DFT results

| Crystal | Case | Functional | Remark | Oxygen 1s core-level binding energy minus its mean value in the film without defects [eV] |
|---|---|---|---|---|
| amorphous InGaZnO4 of low density (5.24 g/cm³) | O atom (neighbours Ga at 1.92 Å (which has 3 O), Zn at 1.93 Å (3 O), Zn at 1.94 Å (4 O), Zn at 2.08 Å (4 O); 2.83 Å from the defect) at an O vacancy (charge 0; the missing O was bonded to 2 Ga and 1 Zn; nearest metals Ga at 1.5 Å, Ga at 1.6 Å, Zn at 1.9 Å, Zn at 3.1 Å and Ga at 3.7 Å) | LAK ΔSCF on r2SCAN geometries | not checked against measurements; a learned potential made the glass | 0.90 |